Relaxed structures from a DFT study of these cases:
- tricarbonyl(cycloheptatriene)molybdenum adsorbed on a full inhibitor layer of aniline (bound by aniline → C6H6N* + ½ H2; 4.5 per nm²) on bare TiN(100)
- the reaction Mo(cht)(CO)3 → C10H7MoO3* + H* (by C-H scission, on the surface's metal atoms; Mo(cht)(CO)3 = tricarbonyl(cycloheptatriene)molybdenum) at a full inhibitor layer of aniline (bound by aniline → C6H6N* + ½ H2; 4.5 per nm²) on bare TiN(100)
- the reaction Mo(cht)(CO)3 → Mo(cht)(CO)2* + CO* (Mo(cht)(CO)3 = tricarbonyl(cycloheptatriene)molybdenum) at a full inhibitor layer of aniline (bound by aniline → C6H6N* + ½ H2; 4.5 per nm²) on bare TiN(100)
- the reaction [C6H6N]* + Mo(cht)(CO)3 → [C6H6N]Mo(cht)(CO)2* + CO (Mo(cht)(CO)3 = tricarbonyl(cycloheptatriene)molybdenum) at a full inhibitor layer of aniline (bound by aniline → C6H6N* + ½ H2; 4.5 per nm²) on bare TiN(100)
- tricarbonyl(cycloheptatriene)molybdenum adsorbed on a full inhibitor layer of aniline (bound by aniline → C6H6N* + ½ H2; 4.5 per nm²), less one molecule per cell, on bare TiN(100)
- the reaction [C6H6N]* + Mo(cht)(CO)3 → [C6H6N]Mo(cht)(CO)2* + CO (Mo(cht)(CO)3 = tricarbonyl(cycloheptatriene)molybdenum) at a full inhibitor layer of aniline (bound by aniline → C6H6N* + ½ H2; 4.5 per nm²), less one molecule per cell, on bare TiN(100)
- the reaction Mo(cht)(CO)3 → Mo(cht)(CO)2* + CO* (and then CO leaves to the gas; Mo(cht)(CO)3 = tricarbonyl(cycloheptatriene)molybdenum) at a full inhibitor layer of aniline (bound by aniline → C6H6N* + ½ H2; 4.5 per nm²), less one molecule per cell, on bare TiN(100)
- the reaction Mo(cht)(CO)3 → C10H7MoO3* + H* (by C-H scission, on the surface's metal atoms; Mo(cht)(CO)3 = tricarbonyl(cycloheptatriene)molybdenum) at a full inhibitor layer of aniline (bound by aniline → C6H6N* + ½ H2; 4.5 per nm²), less one molecule per cell, on bare TiN(100)

They can include metastable forms and reference structures, such as a clean host or a free molecule. Learned potentials proposed many of the starting structures, and made any amorphous part.

A slab (C52H50MoN87O3Ti80), relaxed in r2SCAN+rVV10 with the first 80 atoms held:
273
Lattice="13.3585 0 0 0 13.3585 0 0 0 30" pbc="T T F"
N 0 0 6
N 6.679 0 6
Ti 4.676 0.668 6
Ti 11.355 0.668 6
N 2.672 1.336 6
N 9.351 1.336 6
Ti 0.668 2.004 6
Ti 7.347 2.004 6
N 5.343 2.672 6
N 12.023 2.672 6
Ti 3.34 3.34 6
Ti 10.019 3.34 6
N 1.336 4.008 6
N 8.015 4.008 6
Ti 6.011 4.676 6
Ti 12.691 4.676 6
N 4.008 5.343 6
N 10.687 5.343 6
Ti 2.004 6.011 6
Ti 8.683 6.011 6
N 0 6.679 6
N 6.679 6.679 6
Ti 4.676 7.347 6
Ti 11.355 7.347 6
N 2.672 8.015 6
N 9.351 8.015 6
Ti 0.668 8.683 6
Ti 7.347 8.683 6
N 5.343 9.351 6
N 12.023 9.351 6
Ti 3.34 10.019 6
Ti 10.019 10.019 6
N 1.336 10.687 6
N 8.015 10.687 6
Ti 6.011 11.355 6
Ti 12.691 11.355 6
N 4.008 12.023 6
N 10.687 12.023 6
Ti 2.004 12.691 6
Ti 8.683 12.691 6
Ti 0 0 8.112
Ti 6.679 0 8.112
N 4.676 0.668 8.112
N 11.355 0.668 8.112
Ti 2.672 1.336 8.112
Ti 9.351 1.336 8.112
N 0.668 2.004 8.112
N 7.347 2.004 8.112
Ti 5.343 2.672 8.112
Ti 12.023 2.672 8.112
N 3.34 3.34 8.112
N 10.019 3.34 8.112
Ti 1.336 4.008 8.112
Ti 8.015 4.008 8.112
N 6.011 4.676 8.112
N 12.691 4.676 8.112
Ti 4.008 5.343 8.112
Ti 10.687 5.343 8.112
N 2.004 6.011 8.112
N 8.683 6.011 8.112
Ti 0 6.679 8.112
Ti 6.679 6.679 8.112
N 4.676 7.347 8.112
N 11.355 7.347 8.112
Ti 2.672 8.015 8.112
Ti 9.351 8.015 8.112
N 0.668 8.683 8.112
N 7.347 8.683 8.112
Ti 5.343 9.351 8.112
Ti 12.023 9.351 8.112
N 3.34 10.019 8.112
N 10.019 10.019 8.112
Ti 1.336 10.687 8.112
Ti 8.015 10.687 8.112
N 6.011 11.355 8.112
N 12.691 11.355 8.112
Ti 4.008 12.023 8.112
Ti 10.687 12.023 8.112
N 2.004 12.691 8.112
N 8.683 12.691 8.112
N -0.001 0.007 10.243
Ti 4.69 0.657 10.229
Ti 11.347 0.657 10.235
N 9.353 1.332 10.241
Ti 0.688 2.027 10.217
Ti 7.354 1.986 10.232
N 5.343 2.677 10.24
N 12.016 2.676 10.241
Ti 3.317 3.344 10.23
Ti 9.988 3.365 10.232
Ti 6.055 4.689 10.234
Ti 12.717 4.684 10.22
N 4.007 5.343 10.246
N 10.684 5.346 10.243
Ti 1.961 6.007 10.226
Ti 8.645 6.003 10.22
Ti 4.695 7.334 10.221
Ti 11.384 7.327 10.221
N 2.677 8.007 10.238
N 9.359 8.011 10.245
Ti 0.678 8.689 10.228
Ti 7.346 8.676 10.227
N 12.017 9.35 10.236
N 5.338 9.359 10.241
Ti 3.309 10.031 10.224
Ti 9.988 10.045 10.223
Ti 12.727 11.341 10.219
Ti 6.054 11.368 10.237
N 4.015 12.021 10.247
N 10.689 12.023 10.245
Ti 1.994 12.682 10.232
Ti 8.652 12.679 10.221
N 6.677 0.001 10.26
N 2.679 1.331 10.254
N 1.337 4.01 10.252
N 8.015 3.999 10.258
N 0 6.686 10.256
N 6.677 6.684 10.259
N 1.338 10.686 10.256
N 8.014 10.68 10.257
Ti 9.355 1.331 12.241
Ti 5.354 2.655 12.22
Ti 12.029 2.662 12.221
Ti 4.001 5.352 12.236
Ti 2.65 8.026 12.236
Ti 9.351 8.015 12.228
Ti 5.351 9.338 12.218
Ti 12.042 9.345 12.221
Ti 3.994 12.035 12.243
Ti 13.352 13.355 12.234
N 4.654 0.669 12.339
Ti 2.656 1.351 12.292
N 0.657 1.989 12.303
N 7.35 1.984 12.314
N 10.031 3.339 12.347
N 3.361 3.352 12.338
N 6.01 4.679 12.344
N 12.673 4.667 12.309
Ti 10.681 5.363 12.261
N 8.692 6.019 12.321
N 4.648 7.351 12.325
N 11.347 7.359 12.308
N 0.672 8.694 12.324
N 7.35 8.678 12.321
N 3.358 10.018 12.332
N 10.032 10 12.315
N 12.684 11.358 12.348
Ti 10.691 12.035 12.254
N 8.708 12.689 12.327
N 11.361 0.672 12.389
N 2.006 6.02 12.36
N 6.015 11.347 12.358
N 2 12.7 12.354
Ti 1.355 4.016 12.481
Ti 8.036 3.992 12.514
Ti 13.341 6.65 12.492
Ti 6.662 6.677 12.505
Ti 1.357 10.693 12.534
Ti 8.055 10.675 12.533
Ti 6.666 13.342 12.545
H 10.806 10.941 14.224
H 3.036 8.586 14.337
H 9.858 2.001 14.407
N 6.624 0.171 14.508
H 3.343 2.347 14.536
N 1.184 3.846 14.461
N 7.96 3.908 14.485
H 5.062 4.707 14.519
H 10.995 5.126 14.52
N 13.173 6.718 14.475
N 6.592 6.911 14.494
N 8.15 10.65 14.517
N 1.406 10.715 14.518
H 5.176 11.258 14.559
H 7.176 0.974 14.804
H 0.446 4.446 14.83
H 7.297 4.602 14.819
H 7.167 7.698 14.787
H 0.589 7.24 14.884
H 7.225 10.581 14.938
H 1.051 11.582 14.916
C 2.479 1.887 15.009
C 1.291 2.651 15.116
C 10.895 6.083 15.05
C 12.025 6.912 15.207
C 10.42 11.219 15.199
C 2.492 8.673 15.276
C 9.403 2.165 15.381
C 8.452 3.19 15.543
C 5.138 5.217 15.476
C 1.72 9.828 15.515
C 9.054 11.01 15.481
C 5.283 11.754 15.52
H 3.565 0.152 15.642
H 8.867 5.704 15.591
C 5.925 6.387 15.572
C 6.025 12.952 15.599
C 2.624 0.683 15.691
C 9.717 6.348 15.742
C 0.237 2.106 15.879
H 12.371 11.674 15.913
H 12.667 2.663 15.97
H 3.329 6.864 16.042
C 11.932 7.96 16.141
C 11.33 11.554 16.19
H 10.562 0.618 16.285
C 2.744 7.743 16.276
H 12.798 8.591 16.299
C 1.589 0.184 16.467
C 0.393 0.899 16.541
C 9.855 1.419 16.459
H 3.971 3.737 16.484
C 4.546 4.65 16.598
C 9.64 7.408 16.635
H 4.17 10.249 16.562
C 4.717 11.181 16.654
C 6.023 6.984 16.849
C 10.766 8.198 16.846
C 1.284 10.025 16.843
C 8.66 11.172 16.829
C 6.135 0.197 16.869
C 8.028 3.467 16.863
H 6.569 7.918 16.944
H 6.697 1.121 16.956
H 7.312 4.266 17.027
H 0.052 5.853 17.006
H 1.738 12.634 17.035
H 12.928 0.514 17.135
H 0.677 10.892 17.071
H 7.617 11.022 17.091
H 8.728 7.59 17.19
H 2.023 4.724 17.532
C 10.922 11.706 17.508
C 2.283 7.953 17.57
H 10.735 9.016 17.556
C 9.403 1.687 17.744
C 13.309 5.05 17.725
C 1.572 9.118 17.847
C 9.573 11.51 17.811
C 8.501 2.732 17.935
C 4.695 5.234 17.851
C 4.844 11.79 17.896
C 1.136 4.379 18.05
C 5.429 6.415 17.96
C 5.553 12.989 17.987
H 11.322 5.714 18.1
C 12.017 4.912 18.331
H 11.633 11.952 18.289
H 2.491 7.234 18.35
H 9.745 1.089 18.579
H 12.159 2.008 18.613
H 4.243 4.792 18.731
H 4.396 11.341 18.774
H 9.228 11.616 18.833
H 5.659 0.126 18.946
H 8.144 2.968 18.932
H 5.523 6.901 18.925
H 1.211 9.306 18.85
C 1.34 3.39 19.066
H 2.378 3.2 19.319
C 11.63 3.988 19.28
C 12.282 2.645 19.498
H 10.659 4.145 19.734
C 0.38 2.797 19.861
Mo 0.248 5.238 20.04
C 13.025 7.116 20.143
O 12.706 8.225 20.218
H 11.772 2.143 20.321
H 0.745 2.199 20.688
C 1.972 5.917 20.693
O 2.982 6.367 21.037
C 12.985 4.945 21.904
O 12.603 4.717 22.966

A slab (C42H42N87Ti80), relaxed in r2SCAN+rVV10 with the first 80 atoms held:
251
Lattice="13.3585 0 0 0 13.3585 0 0 0 27.5" pbc="T T F"
N 0 0 6
N 6.679 0 6
Ti 4.676 0.668 6
Ti 11.355 0.668 6
N 2.672 1.336 6
N 9.351 1.336 6
Ti 0.668 2.004 6
Ti 7.347 2.004 6
N 5.343 2.672 6
N 12.023 2.672 6
Ti 3.34 3.34 6
Ti 10.019 3.34 6
N 1.336 4.008 6
N 8.015 4.008 6
Ti 6.011 4.676 6
Ti 12.691 4.676 6
N 4.008 5.343 6
N 10.687 5.343 6
Ti 2.004 6.011 6
Ti 8.683 6.011 6
N 0 6.679 6
N 6.679 6.679 6
Ti 4.676 7.347 6
Ti 11.355 7.347 6
N 2.672 8.015 6
N 9.351 8.015 6
Ti 0.668 8.683 6
Ti 7.347 8.683 6
N 5.343 9.351 6
N 12.023 9.351 6
Ti 3.34 10.019 6
Ti 10.019 10.019 6
N 1.336 10.687 6
N 8.015 10.687 6
Ti 6.011 11.355 6
Ti 12.691 11.355 6
N 4.008 12.023 6
N 10.687 12.023 6
Ti 2.004 12.691 6
Ti 8.683 12.691 6
Ti 0 0 8.112
Ti 6.679 0 8.112
N 4.676 0.668 8.112
N 11.355 0.668 8.112
Ti 2.672 1.336 8.112
Ti 9.351 1.336 8.112
N 0.668 2.004 8.112
N 7.347 2.004 8.112
Ti 5.343 2.672 8.112
Ti 12.023 2.672 8.112
N 3.34 3.34 8.112
N 10.019 3.34 8.112
Ti 1.336 4.008 8.112
Ti 8.015 4.008 8.112
N 6.011 4.676 8.112
N 12.691 4.676 8.112
Ti 4.008 5.343 8.112
Ti 10.687 5.343 8.112
N 2.004 6.011 8.112
N 8.683 6.011 8.112
Ti 0 6.679 8.112
Ti 6.679 6.679 8.112
N 4.676 7.347 8.112
N 11.355 7.347 8.112
Ti 2.672 8.015 8.112
Ti 9.351 8.015 8.112
N 0.668 8.683 8.112
N 7.347 8.683 8.112
Ti 5.343 9.351 8.112
Ti 12.023 9.351 8.112
N 3.34 10.019 8.112
N 10.019 10.019 8.112
Ti 1.336 10.687 8.112
Ti 8.015 10.687 8.112
N 6.011 11.355 8.112
N 12.691 11.355 8.112
Ti 4.008 12.023 8.112
Ti 10.687 12.023 8.112
N 2.004 12.691 8.112
N 8.683 12.691 8.112
N -0.001 0.008 10.243
Ti 4.69 0.655 10.226
Ti 11.346 0.657 10.235
N 2.677 1.329 10.246
N 9.353 1.333 10.241
Ti 0.685 2.03 10.217
Ti 7.355 1.987 10.229
N 5.342 2.676 10.239
N 12.015 2.677 10.242
Ti 3.318 3.345 10.226
Ti 9.989 3.368 10.235
Ti 6.055 4.689 10.233
Ti 12.716 4.685 10.22
N 4.007 5.343 10.246
N 10.683 5.348 10.247
Ti 1.96 6.004 10.227
Ti 8.647 6.005 10.222
Ti 4.695 7.334 10.221
Ti 11.384 7.326 10.223
N 2.677 8.007 10.239
N 9.359 8.011 10.25
Ti 0.677 8.689 10.23
Ti 7.347 8.677 10.229
N 12.017 9.35 10.237
N 5.338 9.358 10.241
Ti 3.309 10.031 10.224
Ti 9.989 10.046 10.225
Ti 12.725 11.342 10.22
Ti 6.053 11.367 10.236
N 4.015 12.02 10.247
N 10.689 12.023 10.246
Ti 1.993 12.678 10.229
Ti 8.653 12.679 10.22
N 6.677 0.001 10.259
N 1.338 4.009 10.25
N 8.016 4 10.257
N -0.001 6.687 10.255
N 6.677 6.685 10.259
N 1.338 10.685 10.257
N 8.014 10.68 10.258
Ti 9.356 1.332 12.24
Ti 5.351 2.652 12.219
Ti 12.03 2.664 12.224
Ti 4 5.351 12.238
Ti 2.652 8.028 12.235
Ti 9.35 8.017 12.235
Ti 5.35 9.337 12.219
Ti 12.043 9.345 12.222
Ti 3.997 12.034 12.244
Ti 13.352 13.357 12.233
N 4.651 0.667 12.335
Ti 2.652 1.349 12.27
N 0.659 1.99 12.316
N 7.35 1.983 12.302
N 3.363 3.345 12.336
N 6.009 4.677 12.336
N 12.674 4.666 12.304
Ti 10.681 5.365 12.274
N 8.69 6.021 12.324
N 4.647 7.35 12.323
N 11.351 7.361 12.31
N 0.673 8.696 12.33
N 7.349 8.678 12.328
N 3.358 10.017 12.335
N 10.031 10.001 12.317
N 12.684 11.359 12.347
Ti 10.689 12.037 12.259
N 2 12.701 12.348
N 8.706 12.693 12.325
N 11.361 0.673 12.39
N 10.027 3.342 12.351
N 2.008 6.018 12.36
N 6.014 11.349 12.358
Ti 1.357 4.002 12.488
Ti 8.029 3.992 12.51
Ti 13.352 6.644 12.49
Ti 6.658 6.677 12.505
Ti 1.359 10.698 12.53
Ti 8.05 10.681 12.527
Ti 6.666 13.348 12.539
H 10.791 10.971 14.21
H 3.128 2.049 14.445
H 9.921 2.113 14.421
H 4.945 4.731 14.423
H 2.999 8.601 14.383
N 6.608 0.222 14.499
N 1.217 3.884 14.457
N 7.899 3.883 14.477
H 11.07 5.041 14.549
N 13.216 6.665 14.479
N 6.548 6.886 14.498
N 8.135 10.698 14.513
N 1.421 10.767 14.521
H 5.169 11.306 14.563
H 7.153 1.03 14.791
H 7.181 4.525 14.8
H 0.613 4.625 14.823
H 7.14 7.646 14.825
H 0.618 7.202 14.895
H 7.214 10.625 14.94
H 1.065 11.639 14.904
C 10.932 6.026 15.014
C 2.27 1.795 15.071
C 1.256 2.769 15.243
C 12.048 6.874 15.175
C 10.402 11.312 15.165
C 2.439 8.706 15.312
C 9.469 2.269 15.397
C 5.004 5.221 15.391
C 8.44 3.217 15.545
H 8.871 5.685 15.453
C 5.832 6.357 15.542
C 1.688 9.879 15.527
C 9.037 11.105 15.459
C 5.225 11.838 15.509
C 9.714 6.339 15.611
C 5.955 13.044 15.58
H 3.133 13.308 15.739
C 2.314 0.65 15.858
H 12.352 11.816 15.863
C 11.905 7.985 16.026
H 3.19 6.868 16.097
C 11.312 11.691 16.141
C 0.284 2.521 16.233
H 12.761 8.63 16.183
H 10.789 0.88 16.329
H 3.741 3.764 16.317
C 2.626 7.765 16.314
H 12.851 3.25 16.386
C 9.582 7.471 16.402
C 10.005 1.608 16.49
C 4.356 4.642 16.476
C 10.695 8.276 16.629
H 4.104 10.345 16.56
C 4.631 11.289 16.641
C 6.01 0.331 16.834
C 1.345 0.429 16.829
C 5.918 6.906 16.841
C 1.221 10.092 16.842
C 8.643 11.317 16.8
H 6.565 1.26 16.915
C 7.997 3.484 16.86
H 8.636 7.701 16.875
C 0.333 1.374 17.006
H 7.215 4.222 17.008
H 6.498 7.813 16.986
H 0.651 10.988 17.05
H 7.6 11.176 17.067
H 10.615 9.152 17.263
C 10.905 11.881 17.454
H 1.412 12.921 17.473
C 2.108 7.973 17.586
H 12.933 1.221 17.767
C 9.548 1.875 17.774
C 4.499 5.173 17.752
C 1.43 9.162 17.845
C 9.558 11.69 17.767
C 8.548 2.829 17.947
C 5.279 6.318 17.917
C 4.702 11.94 17.867
C 5.388 13.152 17.945
H 11.617 12.171 18.219
H 2.252 7.231 18.361
H 9.966 1.351 18.625
H 4.006 4.71 18.597
H 4.228 11.511 18.741
H 1.033 9.355 18.836
H 9.214 11.836 18.785
H 5.443 0.327 18.888
H 8.186 3.064 18.942
H 5.38 6.767 18.899

A slab (C52H50MoN87O3Ti80), relaxed in r2SCAN+rVV10 with the first 80 atoms held:
273
Lattice="13.3585 0 0 0 13.3585 0 0 0 30" pbc="T T F"
N 0 0 6
N 6.679 0 6
Ti 4.676 0.668 6
Ti 11.355 0.668 6
N 2.672 1.336 6
N 9.351 1.336 6
Ti 0.668 2.004 6
Ti 7.347 2.004 6
N 5.343 2.672 6
N 12.023 2.672 6
Ti 3.34 3.34 6
Ti 10.019 3.34 6
N 1.336 4.008 6
N 8.015 4.008 6
Ti 6.011 4.676 6
Ti 12.691 4.676 6
N 4.008 5.343 6
N 10.687 5.343 6
Ti 2.004 6.011 6
Ti 8.683 6.011 6
N 0 6.679 6
N 6.679 6.679 6
Ti 4.676 7.347 6
Ti 11.355 7.347 6
N 2.672 8.015 6
N 9.351 8.015 6
Ti 0.668 8.683 6
Ti 7.347 8.683 6
N 5.343 9.351 6
N 12.023 9.351 6
Ti 3.34 10.019 6
Ti 10.019 10.019 6
N 1.336 10.687 6
N 8.015 10.687 6
Ti 6.011 11.355 6
Ti 12.691 11.355 6
N 4.008 12.023 6
N 10.687 12.023 6
Ti 2.004 12.691 6
Ti 8.683 12.691 6
Ti 0 0 8.112
Ti 6.679 0 8.112
N 4.676 0.668 8.112
N 11.355 0.668 8.112
Ti 2.672 1.336 8.112
Ti 9.351 1.336 8.112
N 0.668 2.004 8.112
N 7.347 2.004 8.112
Ti 5.343 2.672 8.112
Ti 12.023 2.672 8.112
N 3.34 3.34 8.112
N 10.019 3.34 8.112
Ti 1.336 4.008 8.112
Ti 8.015 4.008 8.112
N 6.011 4.676 8.112
N 12.691 4.676 8.112
Ti 4.008 5.343 8.112
Ti 10.687 5.343 8.112
N 2.004 6.011 8.112
N 8.683 6.011 8.112
Ti 0 6.679 8.112
Ti 6.679 6.679 8.112
N 4.676 7.347 8.112
N 11.355 7.347 8.112
Ti 2.672 8.015 8.112
Ti 9.351 8.015 8.112
N 0.668 8.683 8.112
N 7.347 8.683 8.112
Ti 5.343 9.351 8.112
Ti 12.023 9.351 8.112
N 3.34 10.019 8.112
N 10.019 10.019 8.112
Ti 1.336 10.687 8.112
Ti 8.015 10.687 8.112
N 6.011 11.355 8.112
N 12.691 11.355 8.112
Ti 4.008 12.023 8.112
Ti 10.687 12.023 8.112
N 2.004 12.691 8.112
N 8.683 12.691 8.112
Ti 4.704 0.655 10.211
N 2.672 1.333 10.241
Ti 7.352 2.009 10.24
N 5.339 2.679 10.241
N 12.018 2.671 10.23
Ti 10.026 3.341 10.239
Ti 3.313 3.353 10.223
Ti 6.049 4.687 10.228
N 4.003 5.342 10.248
Ti 1.953 5.999 10.22
Ti 8.638 5.993 10.216
Ti 4.701 7.326 10.213
Ti 11.381 7.328 10.216
N 2.677 8.004 10.226
N 9.358 8.01 10.237
Ti 0.67 8.688 10.222
Ti 7.351 8.684 10.22
N 5.34 9.356 10.234
N 12.014 9.353 10.24
Ti 3.316 10.03 10.21
Ti 9.995 10.048 10.221
Ti 6.056 11.371 10.228
Ti 12.716 11.354 10.237
N 4.011 12.022 10.239
Ti 1.974 12.678 10.227
Ti 8.654 12.68 10.229
N -0.001 0.007 10.259
N 6.682 0.009 10.26
Ti 11.375 0.666 10.274
N 9.358 1.33 10.251
Ti 0.646 2.028 10.259
N 1.335 4.003 10.263
N 8.021 3.999 10.254
Ti 12.721 4.664 10.252
N 10.687 5.341 10.252
N 6.678 6.686 10.253
N 13.353 6.681 10.259
N 1.337 10.682 10.254
N 8.018 10.683 10.253
N 10.689 12.028 10.263
Ti 9.338 1.341 12.239
Ti 2.676 1.356 12.229
Ti 5.354 2.669 12.224
Ti 3.998 5.345 12.237
Ti 10.677 5.344 12.241
Ti 2.673 8.017 12.205
Ti 9.345 8.016 12.215
Ti 5.347 9.343 12.213
Ti 12.028 9.356 12.226
Ti 3.991 12.023 12.227
N 4.643 0.672 12.304
N 0.701 2 12.34
N 10.016 3.334 12.321
N 6.001 4.684 12.333
N 2.011 6.02 12.324
N 8.691 6.024 12.311
N 4.644 7.346 12.313
N 11.32 7.349 12.323
N 0.675 8.683 12.311
N 7.352 8.689 12.311
N 3.369 10 12.314
N 10.031 10 12.327
N 12.693 11.329 12.343
N 6.003 11.356 12.333
Ti 10.682 12.032 12.336
N 2.027 12.685 12.333
N 8.675 12.7 12.317
Ti 0.018 13.318 12.335
N 11.341 0.642 12.358
N 7.344 2.014 12.368
Ti 12.029 2.646 12.362
N 3.358 3.335 12.352
N 12.68 4.706 12.352
Ti 1.352 4.007 12.534
Ti 8.053 4.019 12.527
Ti 6.651 6.687 12.486
Ti 13.319 6.68 12.514
Ti 1.38 10.646 12.515
Ti 8.039 10.671 12.515
Ti 6.641 13.337 12.515
H 2.694 8.079 14.387
N 6.439 0.124 14.495
H 2.167 1.57 14.498
C 11.96 2.414 14.5
N 1.351 4.113 14.507
N 8.214 4.261 14.487
N 6.606 6.983 14.456
N 13.261 6.966 14.487
H 9.588 8.493 14.5
N 1.568 10.591 14.487
N 8.077 10.722 14.481
O 10.58 12.137 14.501
O 0.204 13.199 14.502
H 5.287 4.672 14.562
H 5.35 11.032 14.571
H 8.915 1.679 14.725
H 11.724 4.808 14.749
H 8.009 5.239 14.694
H 0.467 7.784 14.704
H 7.104 7.83 14.72
H 6.816 1.022 14.794
H 1.02 5.034 14.792
H 7.685 11.618 14.767
H 1.275 11.49 14.852
C 2.511 8.505 15.37
C 2.227 2.066 15.463
C 5.304 5.218 15.499
C 9.197 8.801 15.469
C 1.976 9.798 15.523
C 5.289 11.578 15.505
C 10.95 12.572 15.543
O 11.873 2.128 15.612
C 1.727 3.376 15.591
C 8.299 3.54 15.642
C 5.977 6.453 15.555
C 12.64 6.54 15.636
C 8.464 10.001 15.574
C 5.802 12.89 15.563
C 13.054 13.147 15.574
C 8.626 2.171 15.653
C 11.851 5.376 15.666
H 3.21 6.705 16.285
H 3.112 0.364 16.408
H 10.039 7.101 16.447
C 2.719 1.365 16.549
C 2.821 7.702 16.456
H 4.337 3.653 16.581
C 4.801 4.629 16.647
C 9.495 8.027 16.578
H 4.534 9.898 16.583
C 4.851 10.93 16.65
C 5.711 0.2 16.802
H 8.724 0.357 16.767
C 8.545 1.424 16.815
C 6.057 7.099 16.805
H 0.046 8.149 16.848
C 1.864 10.263 16.85
H 6.006 1.239 16.859
C 1.634 3.902 16.899
H 10.72 4.003 16.855
C 8.031 4.144 16.889
C 11.317 4.906 16.858
H 7.839 5.21 16.923
C 12.822 7.235 16.851
H 6.552 8.063 16.867
C 8.123 10.421 16.881
H 1.203 4.89 17.037
H 1.55 11.292 16.99
H 7.576 11.349 17.003
Mo 11.846 13.307 17.036
C 2.718 1.945 17.815
C 2.632 8.165 17.753
C 9.103 8.433 17.849
H 13.092 10.775 17.791
C 4.917 5.263 17.881
C 5.544 6.505 17.945
C 2.163 9.462 17.935
C 4.857 11.576 17.883
C 5.274 12.902 17.941
C 8.166 2.02 18.015
C 2.131 3.2 17.982
C 7.949 3.393 18.046
C 12.289 6.757 18.034
C 8.427 9.644 17.987
H 10.715 10.737 17.966
C 11.536 5.584 18.053
C 12.647 11.637 18.268
C 11.243 11.594 18.369
H 2.861 7.527 18.596
H 3.141 1.412 18.658
H 9.33 7.817 18.71
H 4.53 4.789 18.775
H 4.534 11.053 18.774
H 9.363 12.489 18.83
H 5.255 0.082 18.883
H 0.874 1.133 18.899
H 8.009 1.416 18.901
H 5.636 7.022 18.894
H 2.042 9.859 18.938
C 10.435 12.661 18.853
C 13.347 0.53 19.036
H 12.18 2.275 19.047
H 2.078 3.647 18.969
H 7.678 3.885 18.974
H 11.11 5.212 18.978
H 12.457 7.313 18.951
H 8.121 9.986 18.97
C 10.831 0.618 19.12
C 12.151 1.188 19.101
H 1.21 12.158 19.052
C 0.163 12.409 19.236
H 10.035 1.33 19.271
H 13.299 12.132 20.276
